pristine monoclinic HfO<sub>2</sub>(-111), one impact of a neutral 25 eV C atom, along the normal, aimed 0.1 Å from the highest Hf atom, closest distance of the line 1.69 Å to O at the top and 0.10 Å to Hf 0.9 Å below the top, with the slab at 0 K
functional: PBEsol molecular dynamics
remark: not checked against measurements; one trajectory, not a mean
kinetic energy of the reflected C: 16.14 eV
share of its energy that the reflected C keeps: 64.5 %